| formula | symmetry | case | functional | remark | result |
|---|---|---|---|---|---|
| metallic rhodium | No. 225 | (7 -1 1) face, unreconstructed, vicinal to (100) | r2SCAN+rVV10 on rescaled PBEsol geometries | not checked against measurements | vacuum work function 5.02 eV |
| carbon | No. 227 | substitutional Co (CoC) | HSE06 hybrid DFT | this method missed its lab check on levels | PL band width W(300 K) for hole capture by the -1 state 0.35 eV |
| Al3Zr | Pm-3m | interstitial Zr | PBEsol + defect scattering theory | not checked against measurements | residual resistivity per atomic percent in the dilute limit 14.8 μΩ cm per at.% |
| rutile titanium(IV) oxide | No. 136 | substitutional Pd on the Ti site (PdTi) | r2SCAN with HSE06 band edges | less sure for a partly filled d or f shell; a lower state may be missing; a charge may not be stable; the host's gap is unsure | ε(2−/3−) − Ev 2.85 eV; Ec − ε(2−/3−) 0.52 eV; ε(3−/4−) − Ev 3.06 eV; Ec − ε(3−/4−) 0.31 eV |
| β-Si3N4 (0001) with surface densities of 6.0 nm⁻² for NH2 and 6.0 nm⁻² for NH | - | surface N atom (bonded to 2 H, and to Mo of the adsorbate; donating 2 H bonds to N; 1.0 Å above the adsorbate-free surface's top heavy atom) beside reacted MoF6 (split into F5H2MoN (with NH2 from the slab, with no bond to the surface) and F (on Si)), coverage 0.67 per nm² | r2SCAN on r2SCAN+rVV10 geometries | other products may be lower | atoms-in-molecules (AIM) charge on N in the ground state -1.25 e |
| heavily Ga-doped 4H-SiC (P6_3mc) with 6.25% substitution on the C sublattice (3.0×10²¹ cm⁻³) | - | periodic array of neutral dopants, site beside 4 Si (hexagonal), at the undoped r2SCAN lattice, site symmetry 3m, no spin-orbit coupling | HSE06 on r2SCAN geometries | not checked against measurements; another form is close in energy, and other methods may prefer it; the valence band edge is ill-defined | shift due to doping of the lowest-energy majority-spin level arising from the splitting of the valence band maximum (VBM) -0.290 eV; spectral weight (SW) of the lowest-energy majority-spin level arising from VBM splitting 69 %; doping-induced valence-band-edge shift ΔEv for the second-lowest split component (majority spin) 2.379 eV; spectral weight of the next-to-lowest majority-spin level formed by the splitting of the top of the valence band 21 % |
| single interstitial Cu atom in a-GeSe | - | charge 0, mean over cells | r2SCAN meta-GGA | a learned potential made the glass; charge or spin leaves the guest in some cells | atoms-in-molecules charge of Cu at the migration TS 0.39 e; total magnetization at the diffusion saddle point 1 μB; minimum Cu–neighbour separation at the saddle point of the migration path 2.37 Å; strain energy of the amorphous host at the migration saddle point 0.74 eV |
| amorphous indium gallium zinc oxide with an atomic ratio of In:Ga:Zn = 2:1:1 | - | O atom (bonded to 1 In, 1 Ga and 1 Zn at 1.82 to 2.15 Å), defect-free, quenched sample 1 | r2SCAN with semicore states | such values missed their lab check; a learned potential made the glass | NQCC C_Q for ¹⁷O 3.76 MHz |
| Au2Y | No. 139 | - | DFT (PBEsol) | not checked against measurements | resistivity–mean free path product for transport along a, constant-λ approximation 16.3 ×10⁻¹⁶ Ω m²; product of bulk resistivity and electron mean free path for current along c, with constant mean free path 14.1 ×10⁻¹⁶ Ω m²; (ρ₀λ)_avg, average over transport directions, constant mean free path 15.5 ×10⁻¹⁶ Ω m² |
| a free-standing (001) film of 3 cation layers cut from tetragonal (P42/nmc) HfO2 | - | indexed on a 3.6 × 3.6 × 5.2 Å cell, bare, held to its symmetry | one-shot HSE06 on r2SCAN+rVV10 orbitals and geometries | not checked against measurements; keeps its phase only while its symmetry is held; the k-mesh can miss a band edge | E_vac − E_CBM(bulk) averaged over both faces 2.44 eV |
| 4H-carborundum | - | substitutional Mo on the Si site (MoSi), on the quasi-cubic site of Si, net spin 1 μB at charge +1 and 2 μB at charge 0 | HISS | such values missed their lab check | emission bandwidth at 0 K for electron capture by a center of charge +1 0.42 eV; PL band width W(0 K) for hole capture by the 0 state 0.42 eV |
| OH-terminated amorphous Al2O3 (7.2 OH nm⁻²) | - | reaction O-H* + MoO2Cl2 → O-MoO2Cl* + HCl at a full inhibitor layer of hexanethiol (bound by HexSH + OH* → C6H13S* + H2O; 4.5 per nm²), 1.11 nm² cell | r2SCAN+rVV10 | one patch of a glass that a learned potential made; the slab has a lower form | transition-state Bader charge of the reacting O atom -1.51 e; transition-state Bader charge of the reacting H atom 0.44 e; transition-state Bader charge of the reacting Mo atom 2.49 e; transition-state Bader charge of the reacting Cl atom -0.46 e |